Simulation summary

formula	space group	method	result
Sr3Rh2Ga4	C2/m, No. 12	r2SCAN meta-GGA	PDOS(EF) of strontium 4d orbitals per eV per atom of Sr 0.40; PDOS(EF) of rhodium 4d orbitals per eV per atom of Rh 0.49; PDOS(EF) of gallium 4s orbitals per eV per atom of Ga 0.046; PDOS(EF) of gallium 4p orbitals per eV per atom of Ga 0.58
CaCu2Ge2	P4/nmm, No. 129	r2SCAN meta-GGA	PDOS(EF) of calcium 3d orbitals per eV per atom of Ca 0.26; PDOS(EF) of copper 3d orbitals per eV per atom of Cu 0.14; PDOS(EF) of germanium 4s orbitals per eV per atom of Ge 0.055; PDOS(EF) of germanium 4p orbitals per eV per atom of Ge 0.46
Ti4InC2Sb	P-6m2, No. 187	r2SCAN meta-GGA	PDOS(EF) of titanium 3d orbitals per eV per atom of Ti 0.56; PDOS(EF) of indium 5s orbitals per eV per atom of In 0.021; PDOS(EF) of indium 5p orbitals per eV per atom of In 0.090; PDOS(EF) of carbon 2p orbitals per eV per atom of C 0.039; PDOS(EF) of antimony 5s orbitals per eV per atom of Sb 0.016; PDOS(EF) of antimony 5p orbitals per eV per atom of Sb 0.38
SrMg2ZnGa	I4mm, No. 107	r2SCAN meta-GGA	PDOS(EF) of strontium 4d orbitals per eV per atom of Sr 0.94; PDOS(EF) of zinc 3d orbitals per eV per atom of Zn 0.009; PDOS(EF) of gallium 4s orbitals per eV per atom of Ga 0.035; PDOS(EF) of gallium 4p orbitals per eV per atom of Ga 1.15
Ti2AlC	R3m, No. 160	r2SCAN meta-GGA	PDOS(EF) of titanium 3d orbitals per eV per atom of Ti 0.51; PDOS(EF) of aluminum 3p orbitals per eV per atom of Al 0.12; PDOS(EF) of carbon 2p orbitals per eV per atom of C 0.024
Sc3TiP4	Cmmm, No. 65	r2SCAN meta-GGA	PDOS(EF) of scandium 3d orbitals per eV per atom of Sc 0.24; PDOS(EF) of titanium 3d orbitals per eV per atom of Ti 0.94; PDOS(EF) of phosphorus 3p orbitals per eV per atom of P 0.087
Ni6B2P	Immm, No. 71	r2SCAN meta-GGA	PDOS(EF) of nickel 3d orbitals per eV per atom of Ni 0.51; PDOS(EF) of boron 2p orbitals per eV per atom of B 0.24; PDOS(EF) of phosphorus 3p orbitals per eV per atom of P 0.28
Ti4Ga3	P6_3/m, No. 176	r2SCAN meta-GGA	PDOS(EF) of titanium 3d orbitals per eV per atom of Ti 0.86; PDOS(EF) of gallium 4s orbitals per eV per atom of Ga 0.009; PDOS(EF) of gallium 4p orbitals per eV per atom of Ga 0.14
MgPdAgIn	F-43m, No. 216	r2SCAN meta-GGA	PDOS(EF) of palladium 4d orbitals per eV per atom of Pd 0.19; PDOS(EF) of silver 4d orbitals per eV per atom of Ag 0.044; PDOS(EF) of indium 5s orbitals per eV per atom of In 0.081; PDOS(EF) of indium 5p orbitals per eV per atom of In 0.54
La6RuAg5	Cmmm, No. 65	r2SCAN meta-GGA	PDOS(EF) of lanthanum 5d orbitals per eV per atom of La 1.15; PDOS(EF) of lanthanum 4f orbitals per eV per atom of La 0.13; PDOS(EF) of ruthenium 4d orbitals per eV per atom of Ru 0.50; PDOS(EF) of silver 4d orbitals per eV per atom of Ag 0.076
Au6Zn5Sn	P2/m, No. 10	r2SCAN meta-GGA	PDOS(EF) of gold 5d orbitals per eV per atom of Au 0.064; PDOS(EF) of zinc 3d orbitals per eV per atom of Zn 0.006; PDOS(EF) of tin 5s orbitals per eV per atom of Sn 0.10; PDOS(EF) of tin 5p orbitals per eV per atom of Sn 0.38
Sr4CoIr3O12	P-1, No. 2	r2SCAN+U	PDOS(EF) of strontium 4d orbitals per eV per atom of Sr 0.020; PDOS(EF) of cobalt 3d orbitals per eV per atom of Co 0.11; PDOS(EF) of iridium 5d orbitals per eV per atom of Ir 0.53; PDOS(EF) of oxygen 2p orbitals per eV per atom of O 0.096